formula, symmetry, system, functional, remark, result
α-MoSi2, I4/mmm, dilute Ti solute, DFT-r2SCAN, it replaces Mo, heat of solution ΔH_sol at the solubility limit 0.78 eV; volume change ΔV 1.4 Å³ per solute atom
Tb2SiCl2, "P-3m1, trigonal", V_Tb defect, r2SCAN+rVV10 with HSE06 band edges, 4f levels left out, (3+/2+) CTL above the VBM 0.02 eV; (3+/2+) CTL below the CBM 0.17 eV; (2+/1+) CTL above the VBM 0.16 eV; (2+/1+) CTL below the CBM 0.03 eV; (1+/0) CTL above the VBM 0.18 eV; donor ionization energy (1+/0) 0.01 eV
BaSm2PtO5, P4/mbm, "(100) surface, ending in Sm over 2 O, from the bulk band edges", DFT-HSE06, "The ionisation energy lies outside the usual range, so it may be wrong; 4f levels left out", ionization energy 2.04 eV
Ag2CdSnS4, "I-42m, tetragonal", Li_Cd defect, DFT-HSE06, -, acceptor ionization energy (0/1-) 0.09 eV; (0/1-) CTL below the CBM 1.22 eV
CaSn4Te5, "I4/mmm, tetragonal", "(110) slab, CaSn4Te5-terminated, with CaSn4Te5 beneath, from the bulk band edges", DFT-HSE06, -, CBM depth below vacuum 3.48 eV
AuAl5Te8, "P-42m, tetragonal", "neutral V_Al defect, site 1b at 0.5 0.5 0.5, Al-rich", r2SCAN+rVV10, -, formation energy 1.58 eV
stibnite (antimony(III) sulfide), -, "(100) slab, S-terminated, with Sb beneath, from the bulk band edges", r2SCAN+rVV10, -, CBM depth below vacuum 4.13 eV
Mg4RhCu, I422, "(110) surface, ending in half a plane of Mg over Mg", DFT-r2SCAN, -, mean of the two principal surface stresses (tension positive) 0.5 N/m
PtP2O6F2, "P-3, trigonal", "(01-13) slab, F-terminated, with a half-occupied layer of O, P, O, O, F, Pt and O beneath, from the bulk band edges", r2SCAN+rVV10, -, CBM depth below vacuum 5.01 eV
CuNi3O4, "Cmmm, orthorhombic", "(010) slab, CuNiO2-terminated, with O beneath, from the bulk band edges", r2SCAN+U, -, CBM depth below vacuum 3.61 eV
Zr5Sn3Si, "P63/mcm, hexagonal", "(10-11) slab, Zr2Si-terminated, with Sn beneath", DFT-r2SCAN, -, electron work function 3.76 eV
β-zinc(II) oxalate, -, "V_Zn defect, in the growth that favours it most", r2SCAN with HSE06 band edges, further charges may be stable, ΔEf(q = +2) with the Fermi energy at the VBM -1.19 eV; ΔEf(q = 0) with the Fermi energy at the VBM 2.40 eV; ΔEf(q = -2) with the Fermi energy at the VBM 7.70 eV